Simulation summary

According to optB88-vdW//r2SCAN+rVV10, an inhibitor layer of butyltrihydroxysilane (bound by Si(nBu)(OH)3 → SiC4H11O3* + ½ H2) on bare ruthenium(0001) (1.57 nm² cell) (remark: r2SCAN+rVV10 missed its lab check on layers' densities and losses) has a ΔE_rxn per added molecule, 3.8 → 4.4 nm⁻² of -2.52 eV, a ΔE_rxn per added molecule, 4.4 → 5.1 nm⁻² of -1.14 eV and a ΔE_rxn per added molecule, 5.1 → 5.7 nm⁻² of -0.39 eV.
At the r2SCAN+rVV10 level, an inhibitor layer of acetic acid (bound by AcOH + OH* → C2H3O2* + H2O) on amorphous SiO2 with 4.1 OH per nm² (1.45 nm² cell) (remark: this method missed its lab check on layers' densities and losses; one patch of a glass that a learned potential made; the slab has a lower form) shows a ΔE_rxn per added molecule, 0 → 0.7 nm⁻² of -0.14 eV, a ΔE_rxn per added molecule, 0.7 → 1.4 nm⁻² of 0.21 eV, a ΔE_rxn per added molecule, 1.4 → 2.1 nm⁻² of -0.02 eV, a ΔE_rxn per added molecule, 2.1 → 2.8 nm⁻² of 0.21 eV, a ΔE_rxn per added molecule, 2.8 → 3.4 nm⁻² of 0.17 eV and a ΔE_rxn per added molecule, 3.4 → 4.1 nm⁻² of 0.61 eV.